rev-vdW-DF2//r2SCAN+rVV10 gives the reaction Hf(OtBu)4 → C16H35HfO4* + H* (by C-H scission; Hf(OtBu)4 = tetrakis(tert-butoxo)hafnium) at a full inhibitor layer of trimethoxy(propyl)silane (bound by Si(nPr)(OMe)3 → SiC6H15O3* + ½ H2; 1.9 per nm²) on clean ruthenium (0001) surface (1.57 nm² of surface per supercell) (remark: not checked against measurements; an unconfirmed saddle; the inhibitors move aside, over an unknown barrier) a transition-state energy (relative to the separated reactants) of 0.75 eV, an activation barrier (from the adsorbed state) of 1.58 eV and a shift of the transition-state energy by the inhibitor (inhibited less uninhibited surface, each at its best site) of 2.29 eV.
rev-vdW-DF2//r2SCAN+rVV10 predicts that the reaction O-[C5H13O2Si]* + Hf(MeCp)2Me(OMe) → O-Hf(MeCp)2(OMe)* + [C5H13O2Si]Me (Hf(MeCp)2Me(OMe) = methoxo(methyl)bis(methylcyclopentadienyl)hafnium) at a full inhibitor layer of trimethoxy(propyl)silane (bound by Si(nPr)(OMe)3 + H* → SiC5H13O2* + CH4O; 2.8 per nm²), less one molecule per cell, on a-SiO2 with a surface OH coverage of 4.1 per nm² (1.45 nm² of surface per supercell) (remark: not checked against measurements; a spectator ligand has slipped on or left its metal; an unconfirmed saddle; one patch of a glass that a learned potential made; the slab has a lower form) has a transition-state energy (relative to the separated reactants) of 1.69 eV and an activation barrier (from the adsorbed state) of 2.46 eV.
rev-vdW-DF2//r2SCAN+rVV10 predicts that the reaction HfCl4 → HfCl3* + Cl* at a full inhibitor layer of pyridine (bound by pyridine → C5H4N* + ½ H2; 4.7 per nm²), less one molecule per cell, on bare W(110) (1.48 nm² cell) (remark: not checked against measurements; a higher saddle may lie on the way; the inhibitors move aside, over an unknown barrier) has a transition-state energy (relative to the separated reactants) of -0.73 eV, an activation barrier (from the adsorbed state) of 1.65 eV and a shift of the transition-state energy by the inhibitor (inhibited less uninhibited surface, each at its best site) of 1.89 eV.
ωB97M-V//r2SCAN+rVV10 predicts that the reaction O-H* + Hf(NMe2)4 → O-Hf(NMe2)3* + HNMe2 (Hf(NMe2)4 = tetrakis(dimethylamido)hafnium) at a full inhibitor layer of butylphosphonic acid (bound by BuPO3H2 + OH* → PC4H10O3* + H2O; 5.4 per nm²), less one molecule per cell, on a-Al2O3 with a surface OH coverage of 7.2 per nm² (1.11 nm² of surface per supercell) (remark: not checked against measurements; from a constrained structure, not a true saddle; one patch of a glass that a learned potential made; the reference layer relaxed to a lower form; the slab has a lower form) has a transition-state energy (relative to the separated reactants) of 4.32 eV and an activation barrier (from the adsorbed state) of 5.38 eV.